- zircon-type NbBO₄(101): the study of adsorption in HSE06+D4 (starting from r2SCAN's structures) adsorption energy of OH by HSE06+D4 2.22 eV